Simulation summary

DFT-r2SCAN predicts that ZnHgCdMgO4 (Cm, no. 8) has an average distance from Cd to its 4 nearest neighbors of 2.198 Å and an average distance from Hg to its 4 nearest neighbors of 2.262 Å.